Calculated properties

Ta(NMe2)5 adsorbed on hydroxylated monoclinic HfO2(001), with 7.6 bridging OH per nm², molecular adsorption, coverage 0.95 nm⁻² by r2SCAN+rVV10 -> closest bonding distance of adsorbate H to surface Hf 2.57 Å, maximum change in Ta–N bond length upon adsorption 0.029 Å, maximum change in C–H bond length upon adsorption 0.013 Å
Hf(N(CH3)2)3Cp adsorbed on Si-terminated HfSi(210) (axes b < c < a) by rev-vdW-DF2 -> shortest interfacial H–Hf bond, adsorbate H to surface Hf 2.31 Å, shortest interfacial N–Hf bond, adsorbate N to surface Hf 2.36 Å, length of the longest Hf-N bond within the adsorbed species 2.30 Å, length of the longest C-N bond within the adsorbed species 1.49 Å, length of the longest Hf-C bond within the adsorbed species 2.83 Å, intra-adsorbate C–C bond length 1.42 Å